{"compound": "Mo(C6H6)2 + O3 + H2 thermal ALD of Mo on an Mo(321) substrate, reactants dosed in the order listed", "system": "doses: 10 Pa for 2 s then 100 Pa for 10 s then 100 Pa for 10 s, with 5 s purges", "method": "a mean-field microkinetic model on RPBE//rev-vdW-DF2 (worse than guessing on published processes)", "remark": "this model missed its lab check; every site acts as a step edge in the model; the precursor already loosens a ligand as it lands; the model has no sink for the precursor's carbon, so any that stays limits growth; no sign that the precursor is stable; saturation is unsure, as dense layers rebuild the surface; the window has gaps", "upper bound of the ALD temperature window, 50–400 °C scan [°C]": 400}
{"compound": "thermal ALD of Co on Co(0001) from CoCp2, then O3", "system": "doses: 10 Pa for 2 s then 100 Pa for 10 s, with 5 s purges", "method": "a mean-field microkinetic model on r2SCAN+rVV10//rev-vdW-DF2 (worse than guessing on published processes)", "remark": "this model missed its lab check; the growth of metal is probably false, as such processes give oxides; the model has no sink for the precursor's carbon, so any that stays limits growth; no sign that the precursor is stable", "upper bound of the ALD temperature window, 50–400 °C scan [°C]": 400}
{"compound": "ABC-type thermal ALD of Rh on Rh(211) with Rh(acac)(cod) (A), O3 (B) and H2 (C)", "system": "doses: 10 Pa for 2 s then 100 Pa for 10 s then 100 Pa for 10 s, with 5 s purges, acac: acetylacetonate, cod: 1,5-cyclooctadiene", "method": "a mean-field microkinetic model on rev-vdW-DF2 (worse than guessing on published processes)", "remark": "this model missed its lab check; every site acts as a step edge in the model; the precursor already loosens a ligand as it lands; the model has no sink for the precursor's carbon, so any that stays limits growth; no sign that the precursor is stable; saturation is unsure, as dense layers rebuild the surface; the precursor may go on decomposing, so the real window may end far lower; the film may be impure", "upper bound of the ALD temperature window, 50–400 °C scan [°C]": 400}
{"compound": "thermal ALD, NiCp2/NH3, Ni on Ni(111)", "system": "doses: 10 Pa for 2 s then 100 Pa for 10 s, with 5 s purges", "method": "a mean-field microkinetic model on rev-vdW-DF2 (worse than guessing on published processes)", "remark": "this model missed its lab check; the model has no sink for the precursor's carbon, so any that stays limits growth; no sign that the precursor is stable; saturation is unsure, as dense layers rebuild the surface; rests on which adsorbates are assumed to crowd each other; the precursor may go on decomposing, so the real window may end far lower; the film may be impure", "upper bound of the ALD temperature window, 50–400 °C scan [°C]": 400}